Computed values

Task: estimate the r2SCAN meta-GGA result for H-doped Σ9 (221)[1-10] symmetric tilt grain boundary in bcc W (one solute atom per 0.90 nm²) (remark: not checked against measurements).
Answer: free surface segregation energy E_seg (bulk W interstitial reference, most stable site on either fracture surface, exothermic negative) -1.99 eV